compound & case & functional & remark & energy of zero-point vibrations [eV] \\
\hline
gaseous In(OH)(Me-amd)2⁻ & doublet, rearranged, anion of: bis(N,N'-dimethylacetamidinato)(hydroxo)indium & ωB97X-D3(BJ) & - & 7.468 \\
gaseous SbCl3(thf) & name: trichloro(tetrahydrofuran)antimony & ωB97X-D3(BJ) & - & 3.356 \\
gaseous AsMe2(OSiMe3)⁺ & doublet, cation of: dimethyl(trimethylsiloxy)arsine & ωB97X-D3(BJ) & - & 5.195 \\
gaseous SiF3(iPr-amd)⁻ & doublet, anion of: (N,N'-diisopropylacetamidinato)trifluorosilane & ωB97X-D3(BJ) & the ion is at best metastable & 6.882 \\